At the BEEF-vdW on rev-vdW-DF2 geometries level, an ordered monolayer of the phosphonic acid C11H25O4P (R-PO(OH)2 → RPO3H* + ½ H2, R = 11-hydroxyundecyl) on bare Ir(111) (4.49 molecules per nm², 2 per cell) (remark: this kind of calculation missed its lab check; such changes were mostly too negative) shows a work function shift relative to the uncoated surface of -2.84 eV. According to rev-vdW-DF2, an ordered monolayer of the thiol C18H38S (R-SH → RS* + H*, R = octadecyl, H* on a surface anion) on bare rutile GeO2(110) (2.8 molecules per nm², 1 per cell) (remark: this kind of calculation missed its lab check; sensitive to the slab's thickness; such changes were mostly too negative) has a Φ_coated − Φ_uncoated (step in E_vac at zero band bending) of -1.75 eV. At the BEEF-vdW on rev-vdW-DF2 geometries level, an ordered monolayer of the amine C18H39N (R-NH2 → RNH2*, R = octadecyl) on clean rutile SnO2(110) slab (Γ = 3.11 molecules nm⁻², 2/cell) (remark: this kind of calculation missed its lab check; sensitive to the slab's thickness; such changes were mostly too negative) shows a Φ_coated − Φ_uncoated (step in E_vac at zero band bending) of -2.41 eV. According to BEEF-vdW on rev-vdW-DF2 geometries, an ordered monolayer of the alkyne C8H6 (R-C≡CH → RCC* + ½ H2, R = phenyl) on adsorbate-free Pt(111) surface (Γ = 5 molecules nm⁻², 2/cell) (remark: this kind of calculation missed its lab check; such changes were mostly too negative; includes a rearrangement of the surface) has a work function shift relative to the uncoated surface of -2.37 eV. According to r2SCAN+rVV10 on rev-vdW-DF2 geometries, an ordered monolayer of the sulfonic acid C4H10O3S (R-SO3H → RSO3* + ½ H2, R = butyl) on bare RuAl(110) (3.99 molecules per nm², 1 per cell) (remark: this kind of calculation missed its lab check; r2SCAN+rVV10's magnetism here may be an artefact; such changes were mostly too negative) has a work function shift relative to the uncoated surface of -0.58 eV. At the BEEF-vdW on rev-vdW-DF2 geometries level, an ordered monolayer of the phosphonic acid C8H19O3P (R-PO(OH)2 → RPO3H* + ½ H2, R = octyl) on adsorbate-free Rh(111) surface (Γ = 4.02 molecules nm⁻², 1/cell) (remark: this kind of calculation missed its lab check; such changes were mostly too negative) shows a work function shift relative to the uncoated surface of -1.43 eV. At the r2SCAN+rVV10 on rev-vdW-DF2 geometries level, an ordered monolayer of the thiol C7H8S (R-SH → RS* + ½ H2, R = benzyl) on adsorbate-free Cu(100) surface (Γ = 5.26 molecules nm⁻², 2/cell) (remark: this kind of calculation missed its lab check; without the metal adatoms that real thiolates bind; such changes were mostly too negative) shows a work function shift relative to the uncoated surface of -1.21 eV. According to optB88-vdW on rev-vdW-DF2 geometries, an ordered monolayer of the amine C4H11N (R-NH2 → RNH2*, R = butyl) on bare Au(111) (5.49 molecules per nm², 2 per cell) (remark: this kind of calculation missed its lab check; such changes were mostly too negative; noisy by about 0.05 eV; without the herringbone reconstruction; not every molecule is bonded to the surface) has a work function shift relative to the uncoated surface of -2.21 eV. According to r2SCAN+rVV10 on rev-vdW-DF2 geometries, an ordered monolayer of the amine C8H19N (R-NH2 → RNH2*, R = octyl) on clean AlN(10-10) (Γ = 4.32 molecules nm⁻², 2/cell) (remark: this kind of calculation missed its lab check; such changes were mostly too negative; protons moved, so the layer isn't quite the equation's product) has a Φ_coated − Φ_uncoated (step in E_vac at zero band bending) of -0.22 eV. At the BEEF-vdW on rev-vdW-DF2 geometries level, an ordered monolayer of the sulfonic acid C4H10O3S (R-SO3H → RSO3* + H*, R = butyl, H* on a surface anion) on clean GaN(10-10) (Γ = 3.04 molecules nm⁻², 1/cell) (remark: this kind of calculation missed its lab check; such changes were mostly too negative) shows a Φ_coated − Φ_uncoated (step in E_vac at zero band bending) of -0.13 eV. According to optB88-vdW on rev-vdW-DF2 geometries, an ordered monolayer of the thiol C4H10S (R-SH → RS* + ½ H2, R = butyl) on adsorbate-free Pd(111) surface (Γ = 3.81 molecules nm⁻², 1/cell) (remark: this kind of calculation missed its lab check; r2SCAN+rVV10's magnetism here may be an artefact; such changes were mostly too negative; noisy by about 0.05 eV) has a work function shift relative to the uncoated surface of -1.58 eV. At the r2SCAN+rVV10 on rev-vdW-DF2 geometries level, an ordered monolayer of the amine C8H19N (R-NH2 → RNH2*, R = octyl) on adsorbate-free Al(111) surface (Γ = 4.15 molecules nm⁻², 2/cell) (remark: this kind of calculation missed its lab check; such changes were mostly too negative; a thicker slab binds a little more weakly; its size may be too small, as electrons may leak into the layer) shows a work function shift relative to the uncoated surface of -2.64 eV. According to r2SCAN+rVV10 on rev-vdW-DF2 geometries, an ordered monolayer of the sulfonic acid C6H6O3S (R-SO3H → RSO3* + ½ H2, R = phenyl) on adsorbate-free Ta(110) surface (Γ = 5.21 molecules nm⁻², 2/cell) (remark: this kind of calculation missed its lab check; such changes were mostly too negative; a packing with broken molecules is lower, so the layer may not last) has a work function shift relative to the uncoated surface of -3.11 eV. At the optB88-vdW on rev-vdW-DF2 geometries level, an ordered monolayer of the silanetriol C6H3F5O3Si (O-H* + R-Si(OH)3 → O-Si(OH)2R* + H2O, R = pentafluorophenyl) on SiO2(0001) (α-quartz, 9.7 geminal SiOH/nm²) (Γ = 3.25 molecules nm⁻², 2/cell) (remark: this kind of calculation missed its lab check; such changes were mostly too negative; the silanes aren't cross-linked; includes a rearrangement of the surface) shows a Φ_coated − Φ_uncoated (step in E_vac at zero band bending) of 0.34 eV. According to optB88-vdW on rev-vdW-DF2 geometries, an ordered monolayer of the thiol C18H38S (R-SH → RS* + ½ H2, R = octadecyl) on bare WC(0001), ending in W (Γ = 3.9 molecules nm⁻², 2/cell) (remark: this kind of calculation missed its lab check; such changes were mostly too negative; noisy by about 0.05 eV) has a work function shift relative to the uncoated surface of -2.13 eV. According to BEEF-vdW on rev-vdW-DF2 geometries, an ordered monolayer of the sulfonic acid C6H6O3S (R-SO3H → RSO3* + ½ H2, R = phenyl) on bare Ag(111) (3.47 molecules per nm², 1 per cell) (remark: this kind of calculation missed its lab check; such changes were mostly too negative) has a work function shift relative to the uncoated surface of -0.90 eV. According to rev-vdW-DF2, an ordered monolayer of the phosphonic acid C11H26NO3P (R-PO(OH)2 → RPO3H* + ½ H2, R = 11-aminoundecyl) on adsorbate-free Ni(111) surface (Γ = 4.81 molecules nm⁻², 1/cell) (remark: this kind of calculation missed its lab check; such changes were mostly too negative) has a work function shift relative to the uncoated surface of -1.88 eV. According to rev-vdW-DF2, an ordered monolayer of the carboxylic acid C12H25NO2 (R-COOH → RCOO* + H*, R = 11-aminoundecyl, H* on a surface anion) on bare monoclinic HfO2(001) (3.79 molecules per nm², 1 per cell) (remark: this kind of calculation missed its lab check; such changes were mostly too negative; the surface may rebuild to a lower form; includes a rearrangement of the surface) has a Φ_coated − Φ_uncoated (step in E_vac at zero band bending) of -2.79 eV. At the optB88-vdW on rev-vdW-DF2 geometries level, an ordered monolayer of the amine C12H27N (R-NH2 → RNH2*, R = dodecyl) on clean α-Al2O3(1-102) surface (Γ = 4.11 molecules nm⁻², 1/cell) (remark: this kind of calculation missed its lab check; such changes were mostly too negative) shows a Φ_coated − Φ_uncoated (step in E_vac at zero band bending) of -2.19 eV. According to rev-vdW-DF2, an ordered monolayer of the silanetriol C6H8O3Si (O-H* + R-Si(OH)3 → O-Si(OH)2R* + H2O, R = phenyl) on hydroxyl-covered m-ZrO2(-111) bearing 4.5 bridging OH/nm² (Γ = 4.51 molecules nm⁻², 2/cell) (remark: this kind of calculation missed its lab check; such changes were mostly too negative; the silanes aren't cross-linked; includes a rearrangement of the surface) has a Φ_coated − Φ_uncoated (step in E_vac at zero band bending) of -0.37 eV. At the BEEF-vdW on rev-vdW-DF2 geometries level, an ordered monolayer of the thiol C10H5F17S (R-SH → RS* + ½ H2, R = 1H,1H,2H,2H-perfluorodecyl) on adsorbate-free Nb(110) surface (Γ = 3.72 molecules nm⁻², 2/cell) (remark: this kind of calculation missed its lab check; such changes were mostly too negative) shows a work function shift relative to the uncoated surface of 0.28 eV. According to rev-vdW-DF2, an ordered monolayer of the alcohol C8H18O (R-OH → RO* + H*, R = octyl, H* on a surface anion) on bare La2O3(0001) in its hexagonal polymorph (Γ = 2.99 molecules nm⁻², 2/cell) (remark: this kind of calculation missed its lab check; such changes were mostly too negative; includes a rearrangement of the surface) has a Φ_coated − Φ_uncoated (step in E_vac at zero band bending) of -1.12 eV. At the optB88-vdW on rev-vdW-DF2 geometries level, an ordered monolayer of the carboxylic acid C13H26O2 (R-COOH → RCOO* + H*, R = dodecyl, H* on a surface anion) on clean RuO2(110) (Γ = 2.55 molecules nm⁻², 1/cell) (remark: this kind of calculation missed its lab check; r2SCAN+rVV10's magnetism here may be an artefact; such changes were mostly too negative; noisy by about 0.05 eV; without spin, though the layer may be magnetic) shows a work function shift relative to the uncoated surface of -0.93 eV. According to rev-vdW-DF2, an ordered monolayer of the phosphonic acid C8H19O3P (R-PO(OH)2 → RPO3H* + H*, R = octyl, H* on a surface anion) on pristine (010) surface of β-Ga2O3 (Γ = 1.46 molecules nm⁻², 1/cell) (remark: this kind of calculation missed its lab check; such changes were mostly too negative; protons moved, so the layer isn't quite the equation's product) has a Φ_coated − Φ_uncoated (step in E_vac at zero band bending) of -0.68 eV. According to optB88-vdW on rev-vdW-DF2 geometries, an ordered monolayer of the sulfonic acid C4H10O3S (R-SO3H → RSO3* + H*, R = butyl, H* on a surface anion) on bare wurtzite ZnO(10-10) (3.98 molecules per nm², 2 per cell) (remark: this kind of calculation missed its lab check; such changes were mostly too negative) has a Φ_coated − Φ_uncoated (step in E_vac at zero band bending) of -0.64 eV. At the rev-vdW-DF2 level, an ordered monolayer of the thiol C11H25NS (R-SH → RS* + H*, R = 11-aminoundecyl, H* on a surface anion) on clean TiO2 anatase (101) (Γ = 5.17 molecules nm⁻², 2/cell) (remark: this kind of calculation missed its lab check; such changes were mostly too negative; protons moved, so the layer isn't quite the equation's product) shows a Φ_coated − Φ_uncoated (step in E_vac at zero band bending) of -1.21 eV. At the BEEF-vdW on rev-vdW-DF2 geometries level, an ordered monolayer of the alcohol C4H10O (R-OH → RO* + ½ H2, R = butyl) on adsorbate-free Mo(110) surface (Γ = 3.58 molecules nm⁻², 1/cell) (remark: this kind of calculation missed its lab check; such changes were mostly too negative) shows a work function shift relative to the uncoated surface of -1.58 eV. At the optB88-vdW on rev-vdW-DF2 geometries level, an ordered monolayer of the amine C6H7N (R-NH2 → RNH2*, R = phenyl) on bare CoSi2(111), ending in a Si-Co-Si trilayer (3.28 molecules per nm², 2 per cell) (remark: this kind of calculation missed its lab check; such changes were mostly too negative; noisy by about 0.05 eV; not every molecule is bonded to the surface) shows a work function shift relative to the uncoated surface of -1.60 eV. According to BEEF-vdW on rev-vdW-DF2 geometries, an ordered monolayer of the aminosilane C10H17NSi (O-H* + R-SiMe2(NMe2) → O-SiMe2R* + HNMe2, R = phenyl) on Si(111), with one OH on each top Si atom (Γ = 3.13 molecules nm⁻², 2/cell) (remark: this kind of calculation missed its lab check; such changes were mostly too negative; includes a rearrangement of the surface) has a Φ_coated − Φ_uncoated (step in E_vac at zero band bending) of -0.31 eV.